Simulation summary

## antimony sulfide (Sb2S3) (space group Pnma, No. 62), 2D form, 2 layers
PBE+D3(BJ) results
cleavage energy: 0.58 J/m²

## ScFeCl6 (space group R3, No. 146), 2D form, 2 layers
DFT-LDA results
cleavage energy: 0.17 J/m²

## Sb2Te3 (space group R-3m), sheet, 2 layers
CHGNet 0.3.0+D3(BJ) (machine-learned potential) results
cleavage energy: 0.38 J/m²

## tungsten dioxide (WO2) (space group R3m, No. 160), 2D form, 1 layer
PBE+D3(BJ) results
cleavage energy: 0.47 J/m²